{"formula": "TiMo5IrAg", "sg": "Pmm2", "xc": "r2SCAN", "density of states within about 0.2 eV of the Fermi level [states/eV per atom]": 1.026}
{"formula": "cubic AlNiRuTi", "sg": "F-43m", "xc": "r2SCAN+rVV10", "remark": "doubtful: the average over energy may be far from the value at the Fermi level itself, and can even change the other way", "density of states within about 0.2 eV of the Fermi level [states/eV per atom]": 0.712}
{"formula": "tetragonal ordered In₀.₂Ga₀.₈Bi", "sg": "I-4m2", "xc": "PBEsol", "density of states within about 0.2 eV of the Fermi level [states/eV per atom]": 0.129, "shear modulus (Hill average) [GPa]": 17.46, "Young's modulus (Hill average) [GPa]": 45.78, "elastic constant C11 [GPa]": 65.40, "elastic constant C12 [GPa]": 23.40, "elastic constant C13 [GPa]": 32.30}
{"formula": "tetragonal BaIr₂P₂", "sg": "I4/mmm", "case": "at the lattice parameters of BaIr₂As₂", "xc": "HSE06", "density of states within about 0.2 eV of the Fermi level [states/eV per atom]": 0.432}
{"formula": "hexagonal C₂InPTi₄", "sg": "P-6m2", "xc": "r2SCAN+SOC", "density of states within about 0.2 eV of the Fermi level [states/eV per atom]": 0.474}
{"formula": "Mg5InAl", "sg": "P4/mmm", "xc": "LDA", "remark": "doubtful: the k-mesh, or the interpolation on it, may be too coarse", "density of states within about 0.2 eV of the Fermi level [states/eV per atom]": 0.354}
{"formula": "Mg2Zr2Au2AgZn", "sg": "P-4m2", "xc": "r2SCAN", "density of states within about 0.2 eV of the Fermi level [states/eV per atom]": 0.270}
{"formula": "ZrPdAuSn", "sg": "F-43m", "xc": "HSE06", "density of states within about 0.2 eV of the Fermi level [states/eV per atom]": 0.301, "mean Fermi velocity [10⁵ m/s]": 7.995, "shear modulus (Hill average) [GPa]": 19.41, "Young's modulus (Hill average) [GPa]": 55.72, "elastic constant C11 [GPa]": 145.2, "elastic constant C12 [GPa]": 142.2}